[DFT (r2SCAN)] La3Ir2Ga4 (C2/m): 4s orbital population per Ga atom (occupied states) = 1.2, Ga 4s-band center vs. EF (occupied states) = -6.54 eV, 4p orbital population per Ga atom (occupied states) = 2.1, Ga 4p-band center vs. EF (occupied states) = -2.47 eV
[r2SCAN+rVV10] C₁₃H₁₀N₄O (P-1): E(VB) − E(VB−1) = 0.05 eV